DFT results

compound, space group, method, result
C22H12S2, P1, r²SCAN+rVV10 shifted to the HSE06 gap, refractive index at long wavelengths 2.18; electronic permittivity 4.75; refractive index at 589 nm 2.40; birefringence at long wavelengths 0.956; birefringence at 589 nm 1.126; onset of direct absorption at 1 per μm 1.95 eV
BiSbS₃, Pnma, r²SCAN+rVV10 shifted to the HSE06 gap, refractive index at long wavelengths 3.28; electronic permittivity 10.7; refractive index at 589 nm 4.02; birefringence at long wavelengths 0.297; birefringence at 589 nm 0.429; onset of direct absorption at 1 per μm 2.06 eV
LaTiVO₆, P3, r²SCAN shifted to the HSE06 gap, refractive index at long wavelengths 2.21; electronic permittivity 4.89; refractive index at 589 nm 2.30; birefringence at long wavelengths 0.186; birefringence at 589 nm 0.218; Abbe number 19
C₁₇H₁₅BrO, C2, r²SCAN+rVV10 shifted to the HSE06 gap, refractive index at long wavelengths 1.77; electronic permittivity 3.13; refractive index at 589 nm 1.81; birefringence at long wavelengths 0.119; birefringence at 589 nm 0.132; Abbe number 27
C₆H₁₃N₃O₁₁P₂Zn₂, P1̄, r²SCAN+rVV10 shifted to the HSE06 gap, refractive index at long wavelengths 1.62; electronic permittivity 2.62; refractive index at 589 nm 1.63; birefringence at long wavelengths 0.084; birefringence at 589 nm 0.090; Abbe number 54
Hf(HPO₃)₂, P3̄, r²SCAN+rVV10 shifted to the HSE06 gap, refractive index at long wavelengths 1.68; electronic permittivity 2.83; refractive index at 589 nm 1.70; birefringence at long wavelengths 0.057; birefringence at 589 nm 0.059; Abbe number 58
Li2PbNpS4, P2/m, r²SCAN shifted to the HSE06 gap, refractive index at long wavelengths 2.59; electronic permittivity 6.69; refractive index at 589 nm 2.80; birefringence at long wavelengths 0.229; birefringence at 589 nm 0.249; onset of direct absorption at 1 per μm 1.79 eV
Co3B7O13Br, F222, r²SCAN+U shifted to the HSE06 gap, refractive index at long wavelengths 1.80; electronic permittivity 3.22; refractive index at 589 nm 1.82; birefringence at long wavelengths 0.002; birefringence at 589 nm 0.001; Abbe number 48